First-principles data

formula	symmetry	theory	remark	dissociation barrier of adsorbed CH4 (r2SCAN) [eV]	dissociative adsorption barrier of gas-phase CH4 (r2SCAN) [eV]	E_ads(dissociated CH4, adjacent fragments, r2SCAN) [eV]	transition-state (TS) energy for CH4 splitting at the r2SCAN level [eV]
hexagonal Sc6FeSb2 (10-10) surface	P-62m	r²SCAN	on (10−10), next to Sc	0.65	0.481	-1.44	0.48